compound  symmetry  functional  calculated band gap [eV]
CsAlF₄ (cesium tetrafluoroaluminate)  P-62m  GW (G0W0 from r2SCAN)  11.87